First-principles data

According to PBE0, a neutral F vacancy in CsClF2 in C2/m (32-atom cell) has a computed HOMO-LUMO gap of 4.128 eV, a total spin moment per cell of 1 μ_B and a largest atomic spin magnetic moment of 0.473 μ_B. At the GGA-PBEsol level, O substituting for N (site 5 of 5) in In4AlN5 in R3m (1 in 15) shows a computed HOMO-LUMO gap of 0.000 eV. According to rev-vdW-DF2, a substitutional Ag impurity at the Pb site (Ag(Pb)) in alpha-lead(II) oxide in #129 (6.25% Ag doping) has a computed HOMO-LUMO gap of 0.225 eV. According to AM05, a rubidium atom occupying a potassium lattice site (next to 4 Bi, 1 K and 6 Na) in ordered K1.5Na1.5Bi in P3m1, no. 156 (1 out of 12) has a computed HOMO-LUMO gap of 0.000 eV. According to DFT-LDA, a substitutional Cd impurity at the In site (Cd(In)) in ordered In0.5Ga0.5P0.25As0.75 in #35 (1/8 substitution) has a computed HOMO-LUMO gap of 0.000 eV. According to HSE06 hybrid DFT, a neutral interstitial Cu atom (Cu(i)) in ordered Sn0.0625Ge0.0625Si0.875 in #8 (48-atom supercell) has a computed HOMO-LUMO gap of 0.000 eV. According to PBEsol+D3, a neutral Hg antisite on the S site (Hg(S)) (site 3 of 3) in HgZn5S3Se3 in #25 (24-atom supercell) has a computed HOMO-LUMO gap of 0.000 eV. At the HSE06 hybrid DFT level, F substituting for O (next to 1 Cu and 1 Mo) in CuMoO4-III in P-1 (1 in 16) (remark: not the ground state) shows a computed HOMO-LUMO gap of 0.000 eV, a total spin moment per cell of 3 μ_B and a largest atomic spin magnetic moment of 0.732 μ_B. According to HISS, TiSn2Pt2Se10 in #156 has a computed HOMO-LUMO gap of 0.178 eV. At the HSE06 hybrid DFT level, a substitutional Fe impurity at the Sn site (Fe(Sn)) in Ca6SnO8 in #225 (1/4 substitution) shows a computed HOMO-LUMO gap of 2.815 eV, a total spin moment per cell of 2 μ_B and a largest atomic spin magnetic moment of 2.174 μ_B. According to DFT-LDA, a neutral As vacancy (V(As)) (site 1 of 3) in ordered InAs0.875Sb0.125 in #115 (32-atom supercell) has a computed HOMO-LUMO gap of 0.000 eV. According to HSE06 hybrid DFT, a substitutional Hg impurity at the Al site (Hg(Al)) in trititanium aluminide in #194 (1/12 substitution) has a computed HOMO-LUMO gap of 0.000 eV.